[DD-RSH-CAM] monoclinic zirconium(IV) oxide (P2_1/c), Zr-site W (WZr): maximum stable charge state, q_max = 2 e
[DD-RSH-CAM] C (Fd-3m), Cd on C's site (remark: a charge may not be stable): maximum stable charge state, q_max = 2 e